Simulation summary

With DD-r²SCAN, we obtain for a ruthenium interstitial in baddeleyite-type hafnia (M_tot = 1 μ_B at q = +1, M_tot = 0 μ_B at q = 0) a transition level ε(0/1+) measured from the VBM of 4.48 eV and a transition level ε(0/1+) measured down from the CBM of 2.10 eV.
Calculations on palladium incorporated on the zirconium sublattice in monoclinic zirconium dioxide (#14) with DD-RSH-CAM (remark: less sure for a partly filled d or f shell) yield a transition level ε(4-/3-) measured from the VBM of 5.92 eV and a transition level ε(4-/3-) measured down from the CBM of 0.37 eV.
Calculations on an oxygen vacancy defect in rhombohedral perovskite LAO (lowest-energy structure taken separately for each charge) with r2SCAN meta-GGA (remark: not checked against measurements) yield a transition level ε(1+/2+) measured from the VBM of 2.73 eV.
With r²SCAN with HSE06 band edges, we obtain for boron incorporated on the oxygen sublattice in cubic scandia (remark: the host's gap may be too narrow; the carriers probably lie mostly on the host's atoms) a transition level ε(2+/3+) measured from the VBM of 3.70 eV and a transition level ε(2+/3+) measured down from the CBM of 1.99 eV.
Calculations on ruthenium incorporated on the boron sublattice in hexagonal boron nitride with r²SCAN+rVV10 with HSE06 band edges (remark: less sure for a partly filled d or f shell; a charge may not be stable; an unsure finite-size correction; the host's gap may be too narrow) yield a transition level ε(1+/2+) measured from the VBM of 0.12 eV, a transition level ε(1+/2+) measured down from the CBM of 5.39 eV, a transition level ε(3-/2-) measured from the VBM of 5.44 eV and a transition level ε(3-/2-) measured down from the CBM of 0.07 eV.
Calculations on a single Ge atom adsorbed on a suspended 2H-WSe2 monolayer with dielectric-dependent range-separated hybrid r²SCAN (remark: such values missed their lab check) yield a transition level ε(1-/0) measured from the VBM of 2.59 eV, a transition level ε(1-/0) measured down from the CBM of -0.01 eV and an absolute (0/-1) transition level (vacuum level = 0) of -3.18 eV.
With HSE06 hybrid DFT, we obtain for silicon incorporated on the oxygen sublattice in sapphire (aluminum oxide) (remark: a charge may not be stable; the host's gap may be too narrow) a transition level ε(2+/3+) measured from the VBM of 4.71 eV, a transition level ε(2+/3+) measured down from the CBM of 3.40 eV, a transition level ε(1+/2+) measured from the VBM of 4.83 eV, a transition level ε(1+/2+) measured down from the CBM of 3.28 eV, a transition level ε(0/1+) measured from the VBM of 4.86 eV and a transition level ε(0/1+) measured down from the CBM of 3.25 eV.
Calculations on a single F adatom on a suspended As monolayer with the buckled hexagonal structure with r²SCAN+rVV10 + spin-orbit coupling (remark: depends on the cell's size; such values missed their lab check) yield a transition level ε(0/1+) measured from the VBM of 0.33 eV, a transition level ε(0/1+) measured down from the CBM of 1.47 eV and an absolute (+1/0) transition level (vacuum level = 0) of -5.22 eV.
With r²SCAN+rVV10, we obtain for Y on Mo's site in free-standing monolayer 2H-MoS2 (remark: such values missed their lab check) a transition level ε(0/1+) measured from the VBM of -0.16 eV, a transition level ε(0/1+) measured down from the CBM of 1.93 eV, an absolute (+1/0) transition level (vacuum level = 0) of -6.32 eV, a transition level ε(1-/0) measured from the VBM of 0.74 eV, a transition level ε(1-/0) measured down from the CBM of 1.02 eV and an absolute (0/-1) transition level (vacuum level = 0) of -5.42 eV.
Calculations on germanium incorporated on the phosphorus sublattice in indium(III) phosphide with HSE06 hybrid DFT (remark: not checked against measurements) yield a transition level ε(1-/0) measured from the VBM of 0.38 eV and a transition level ε(1-/0) measured down from the CBM of 1.04 eV. In the lab, InP (zincblende, F-43m) shows a defect level above the valence band of 210 meV (for Ge, acceptor).
With r²SCAN with HSE06 band edges, we obtain for a zinc interstitial in monoclinic Al7ScN8 (#8) (alloy with an ordered atomic arrangement) (remark: a lower state may be missing; the host's gap may be too narrow) a transition level ε(0/2+) measured from the VBM of 3.75 eV and a transition level ε(0/2+) measured down from the CBM of 1.60 eV.
With HSE06 hybrid DFT, we obtain for isolated Li adatom on an unsupported 1T-SnS2 monolayer (remark: depends on the cell's size; such values missed their lab check) a transition level ε(1-/0) measured from the VBM of 2.57 eV, a transition level ε(1-/0) measured down from the CBM of -0.05 eV and an absolute (0/-1) transition level (vacuum level = 0) of -4.87 eV.
With r2SCAN meta-GGA, we obtain for a defect pair of a carbon self-interstitial and a carbon self-interstitial in diamond (carbon) (lowest-energy structure taken separately for each charge) (remark: one charge would lose its carrier to a band) a transition level ε(0/1+) measured from the VBM of -0.25 eV, a d(E_T − E_V)/dp, +1/0 level of 2 meV/GPa and a pressure coefficient of the (+1/0) transition level relative to the conduction band, as depth below the CBM of 3 meV/GPa.
Calculations on a defect pair of oxygen incorporated on the carbon sublattice and oxygen incorporated on the carbon sublattice in 4H-silicon carbide (lowest-energy structure taken separately for each charge) with r2SCAN meta-GGA (remark: not checked against measurements) yield a transition level ε(0/2+) measured from the VBM of 1.93 eV, a d(E_T − E_V)/dp, +2/0 level of 6 meV/GPa and a pressure coefficient of the (+2/0) transition level relative to the conduction band, as depth below the CBM of -3 meV/GPa.
Calculations on zinc incorporated on the aluminum sublattice in aluminum nitride (M_tot = 1 μ_B at q = 0, M_tot = 0 μ_B at q = -1) with DD-r²SCAN yield a transition level ε(1-/0) measured from the VBM of 1.39 eV and a transition level ε(1-/0) measured down from the CBM of 5.26 eV. As measured, AlN (wurtzite, P63mc) has a defect level above the valence band of 740 meV, or 0.74 eV (film, for Zn, acceptor, photoluminescence).
With HISS, we obtain for a vacancy of O in InGaZnO4 (P2/m) (with its cations ordered, on the O site with 3 In + 1 Zn neighbours at a mean 2.12 Å, net spin 1 μB at charge +1 and 0 μB at charge 0, in a metastable form at charge 0) (remark: one charge is never the lowest (negative U); this method missed its lab check) a transition level ε(0/1+) measured from the VBM of 3.14 eV and a transition level ε(0/1+) measured down from the CBM of 0.90 eV.